Q: What does r2SCAN meta-GGA give for Ni<sub>4</sub>RhPt (P4/mmm, tetragonal)?
A: The (ρλ)_max (worst transport axis) is 8.21 ×10⁻¹⁶ Ω m² and the spin polarization P of the electric current is 23 %.

Q: What does r2SCAN meta-GGA give for Y6CoNi (Pmc21)?
A: The (ρλ)_max (worst transport axis) is 66.9 ×10⁻¹⁶ Ω m² and the spin polarization P of the electric current is 3 %.

Task: estimate the r2SCAN meta-GGA result for Ta<sub>2</sub>Ru<sub>3</sub>Rh<sub>3</sub> (Pmmm, orthorhombic).
Answer: (ρλ)_max (worst transport axis) 10.2 ×10⁻¹⁶ Ω m² and spin polarization P of the electric current -2 %

Task: estimate the r2SCAN meta-GGA result for Ba<sub>2</sub>MgZn<sub>3</sub>Si<sub>4</sub> (P-4m2, tetragonal).
Answer: (ρλ)_max (worst transport axis) 166 ×10⁻¹⁶ Ω m²